Simulation summary

DD-r2SCAN gives Re on Ti's site in rutile TiO2 (P42/mnm) (net spin 0 μB at charge +3 and 1 μB at charge +2) (remark: depends on the cell's size; from an extrapolated curve; such barriers missed their lab check, and real ones can be far lower) a classical barrier to electron trapping by the defect in charge state +3, from configuration-coordinate curves of 0.12 eV.